At the r2SCAN+rVV10 level, TlTaBr6 in C2/c shows a volume of 30.3 Å³ per atom. At the r2SCAN meta-GGA level, the titanium aluminum hydride Ti3AlH in No. 221 shows a density of 4.24 g/cm³, an energy above competing phases of -17 meV/atom, a cohesive energy of 4.40 eV/atom and a states at Fermi level of 0.80 per eV per atom. At the r2SCAN meta-GGA level, the scandium hafnium antimonide ScHf2Sb in No. 82 shows a net magnetic moment of 0.00 μB per atom. According to r2SCAN+rVV10, the strontium rhodium antimonide SrRh2Sb2 in No. 139 has a formation energy of -0.74 eV per atom.